formula, space group, system, functional, remark, result
gas-phase dissociative ionization e⁻ + Te(NEtMe)2 → Te(NEtMe) + NEtMe⁺ (rearranged) + 2 e⁻, -, -, PBE0-D3(BJ)//ωB97X-D3(BJ), not checked against measurements, thermochemical threshold energy at 0 K 6.90 eV
α-cristobalite SiO2(101) with 4.9 single silanols per nm², -, "C atom (in a molecule with no bond to the surface; bonded to O and Ru; one of 2 alike) of intact adsorbed RuCpEt(CO)2, coverage 0.61 per nm²", PBEsol ΔSCF on r2SCAN+rVV10 geometries, "its lab check passed, but had no case like this", "core-level C 1s binding energy (from the vacuum level of the adsorbate-free surface, calibrated to one measured line) 292.92 eV"
HfZrO₄, Pc, "defect pair of a substitutional N impurity at the O site and a substitutional N impurity at the O site, polar orthorhombic phase, Hf and Zr in alternate (001) planes, charge -1, spin 1/2, on the O site with 2 Hf and 1 Zr at a mean 2.11 Å and the O site with 2 Hf and 2 Zr at a mean 2.19 Å, about C1 symmetry, nucleus: Zr with 5 O at 2.06 to 2.29 Å and 2 N at 2.09 to 2.21 Å, 2.21 Å from the atom with the most spin", HSE06, this charge is never the stable one; the isotropic part is numerically unsure by about 3 MHz; the isotropic part lacks core polarization, isotropic ⁹¹Zr hyperfine coupling a 14.1 MHz
MoCl₅ on an aminated monoclinic HfO₂(001) slab with 3.8 bridging NH₂ and 3.8 bridging OH per nm², -, "coverage 0.95 × 10¹⁴ cm⁻², molecular state", r2SCAN+rVV10, "not checked against measurements; partly dissociated, with a bond stretched by over 18%; the surface is metastable, as it has a lower form", adsorption energy (negative if bound) -1.97 eV
Si-I, -, "defect pair of substitutional As and substitutional Te, lowest formation energy configuration for each q", HSE06, the pair may not be bound, "change in formation energy at a hydrostatic volume change of -1.5% (charge +2, Fermi level at the valence band top) 161 meV; change in formation energy at a hydrostatic volume change of +1.5% (charge +2, Fermi level at the valence band top) -158 meV; change in formation energy at +1% strain under uniaxial stress along [110] in the most favourable orientation (charge +2, Fermi level at the valence band top) -17 meV"
elementary step CH₃CH₂I* → CH₂CH₂I* + H* on C₂H₅-covered Ru(0001) with 4.9 preadsorbed C₂H₅ per nm², -, cell cross-section 1.02 nm^2, harmonic transition-state theory on optB88-vdW//rev-vdW-DF2, "the same calculation in rev-vdW-DF2 missed its lab check on clean surfaces' barriers; the layer has a lower arrangement that the search missed; the barrier may be too high, as the path starts above the reactants' lowest state; the search may have missed a lower arrangement of the layer; any barrier to entering the layer is left out", "log10 of the reaction probability per collision from the gas (300 °C, if the layer doesn't block it) -5.5"
amorphous GaZnO_x (Ga/Zn = 1/2), -, O atom (of those within 4 Å) whose 1s level changes most at an O vacancy (charge +2), r2SCAN, such values missed their lab check; a learned potential made the glass; most sites include a lasting rearrangement of the glass, size of the quadrupole coupling C_Q of ¹⁷O (mean over the 6 sites where it's bonded to 1 Ga and 2 Zn) 4.99 MHz; size of the quadrupole coupling C_Q of ¹⁷O (mean over the 10 sites where it's bonded to 1 Ga and 3 Zn) 3.14 MHz
La at the Σ5 (210)[001] symmetric tilt grain boundary in bcc Mo, -, one solute atom per 0.89 nm², r2SCAN, only its sign was checked against measurements, Rice-Wang change in the work of separation per solute atom (negative if embrittling) (solute left where the cleavage finds it) -1.96 eV; change in the work of separation per area (solute left where the cleavage finds it) -0.35 J/m²